DFT results

1. bare a-InGaZnO4, C atom (in C9H17N2Zr; bonded to 3 H and N; one of 4 alike) of reacted ZrCp(NMe2)3 (split into C9H17N2Zr (on O and Zn) and C2H6N (on Ga)), coverage 0.86 per nm²: HSE06 ΔSCF on r2SCAN+rVV10 geometries (remark: its lab check passed, but had no case like this; one small patch, and a learned potential made the glass; other products may be lower) core-level C 1s binding energy (from the vacuum level of the adsorbate-free surface, calibrated to one measured line) 291.72 eV
2. clean (110) surface of NiAl, C atom (bonded to O and S, and to 2 Ni of the surface) of intact adsorbed COS, coverage 1.08 per nm²: r2SCAN ΔSCF on r2SCAN+rVV10 geometries (remark: its lab check passed, but had no case like this; at best metastable, as a reacted form is lower) core-level C 1s binding energy (from the Fermi level, calibrated to one measured line) 285.47 eV
3. gaseous 2,2,2-trifluoroethanol (CF3CH2OH), C atom (bonded to 2 H, O and C), isolated molecule: RPBE ΔSCF on r2SCAN+rVV10 geometries core-level C 1s binding energy (from the vacuum level, calibrated to one measured line) 293.41 eV, core-level C 1s binding-energy shift (relative to C bonded to 4 H in gaseous CH4) 2.57 eV
4. pristine rhodium (111) substrate, C atom (in CO; bonded to O, and to 3 Rh of the surface; one of 2 alike) of reacted dicobalt hexacarbonyl tert-butylacetylene (split into C10H10Co2O4 (on Rh) and 2 × CO (on Rh)), coverage 1.01 per nm²: RPBE ΔSCF on r2SCAN+rVV10 geometries (remark: its lab check passed, but had no case like this; other products may be lower) core-level C 1s binding energy (from the Fermi level, calibrated to one measured line) 285.20 eV
5. (2×1)-reconstructed Si(100) surface with each dimer atom capped by one F, C atom (in C4H10Ga; bonded to 2 H, C and Ga; one of 2 alike) of reacted GaEt3 (split into C4H10FGa (with F from the slab, with no bond to the surface) and C2H5 (on Si)), coverage 0.85 per nm²: HSE06 ΔSCF on r2SCAN+rVV10 geometries (remark: its lab check passed, but had no case like this; other products may be lower) core-level C 1s binding energy (from the vacuum level of the adsorbate-free surface, calibrated to one measured line) 289.78 eV
6. amorphous SiO2 with 4.1 Si-CH3 per nm², C atom (in C11H20O2; bonded to H and 2 C) of reacted 2,2,6,6-tetramethyl-3,5-heptanedione (enol) (turned into C12H23O2 (with CH3 from the slab, on Si)), coverage 0.34 per nm²: PBEsol ΔSCF on r2SCAN+rVV10 geometries (remark: its lab check passed, but had no case like this; one small patch, and a learned potential made the glass; other products may be lower) core-level C 1s binding energy (from the vacuum level of the adsorbate-free surface, calibrated to one measured line) 288.54 eV
7. clean (110) surface of RuAl, C atom (in C2H6Si; bonded to 3 H and Si; one of 2 alike) of reacted SiHMe3 (split into C2H6Si (on Ru), H (on Ru) and CH3 (on Ru)), coverage 1.00 per nm²: RPBE ΔSCF on r2SCAN+rVV10 geometries (remark: its lab check passed, but had no case like this; other products may be lower) core-level C 1s binding energy (from the Fermi level, calibrated to one measured line) 283.57 eV
8. bare Ru(0001), C atom (bonded to 2 O and C) of intact adsorbed EtCOOH, coverage 0.99 per nm²: RPBE ΔSCF on r2SCAN+rVV10 geometries (remark: its lab check passed, but had no case like this) core-level C 1s binding energy (from the Fermi level, calibrated to one measured line) 287.31 eV
9. gaseous dicarbonyl(cyclopentadienyl)cobalt (CoCp(CO)2), C atom (bonded to H, 2 C and Co; one of 5 alike), isolated molecule: RPBE ΔSCF on r2SCAN+rVV10 geometries core-level C 1s binding energy (from the vacuum level, calibrated to one measured line) 290.79 eV, core-level C 1s binding-energy shift (relative to C bonded to 4 H in gaseous CH4) -0.05 eV
10. pristine C54 TiSi2(001), C atom (bonded to 3 F and C) of intact adsorbed CF3COOH, coverage 0.64 per nm²: r2SCAN ΔSCF on r2SCAN+rVV10 geometries (remark: its lab check passed, but had no case like this; the thin slab distorts; the surface is metastable, as it has a lower form) core-level C 1s binding energy (from the Fermi level, calibrated to one measured line) 292.53 eV
11. hydroxylated monoclinic HfO2(-111) surface (2.3 terminal OH/nm², 2.3 bridging OH/nm²), C atom (bonded to 2 H, C and Al, and to Hf of the surface) of intact adsorbed AlEt3, coverage 0.76 per nm²: HSE06 ΔSCF on r2SCAN+rVV10 geometries (remark: its lab check passed, but had no case like this; a bond of the surface opens) core-level C 1s binding energy (from the vacuum level of the adsorbate-free surface, calibrated to one measured line) 288.72 eV
12. Mo(110) slab with a p(2×1) array of O adatoms in threefold-coordinated hollows (½ monolayer), C atom (bonded to 3 H and C) of intact adsorbed BuOH, coverage 0.89 per nm²: RPBE ΔSCF on r2SCAN+rVV10 geometries (remark: its lab check passed, but had no case like this; the hole is probably overscreened in this small cell) core-level C 1s binding energy (from the Fermi level, calibrated to one measured line) 285.22 eV